First-principles data

Task: estimate the r2SCAN+rVV10 result for GeS (P3m1).
Answer: Vzz(Ge) -10.1 ×10²¹ V/m², asymmetry parameter η of the Ge EFG tensor 0.00, size of the Ge NMR quadrupolar coupling CQ 47.9 MHz, highest Ge NQR frequency 7.98 MHz, Vzz(S) -3.62 ×10²¹ V/m² and asymmetry parameter η of the S EFG tensor 0.00

Task: estimate the r2SCAN meta-GGA result for Ni2FeTi (P4/mmm).
Answer: relative change in magnetic moment per unit volumetric strain, (dM/M)/(dV/V) 1.16 and incompressibility K 186 GPa

Q: What does r2SCAN meta-GGA give for AmCe4O10 (I4/mmm)?
A: The volume per atom is 13 Å³ per atom.

Task: estimate the r2SCAN+rVV10 result for TaBaCsS4 (P21/m).
Answer: Vzz(Cs) 3.17 ×10²¹ V/m², asymmetry parameter η of the Cs EFG tensor 0.36, size of the Cs NMR quadrupolar coupling CQ 0.263 MHz, highest Cs NQR frequency 0.056 MHz, Vzz(Ba) -6.46 ×10²¹ V/m² and asymmetry parameter η of the Ba EFG tensor 0.83